We ran HSE on an Au-for-Rh substitution (AuRh) (14-fold site) in rhombohedral Ga$_{4}$Rh$_{3}$ (space group R-3m) (1 in 12) and found that its density of states within about 0.4 eV of the Fermi energy is 0.306 states/eV per atom.
We ran r²SCAN on a Cd-for-Bi substitution (CdBi) in tetragonal BiInPt$_{5}$ (space group P4/mmm) (1 in 4) and found that its density of states within about 0.4 eV of the Fermi energy is 0.447 states/eV per atom.
We ran r²SCAN on cubic Pt$_{3}$IrHf$_{12}$ (space group Fm-3) and found that its density of states within about 0.4 eV of the Fermi energy is 1.013 states/eV per atom and its alloy formation enthalpy from the Pm-3n parent compounds Hf$_{3}$Pt and Hf$_{3}$Ir is 0.302 meV per atom.
When BaPtAuAsSb (space group P4/nmm) is calculated with r²SCAN, the density of states within about 0.4 eV of the Fermi energy is 0.324 states/eV per atom.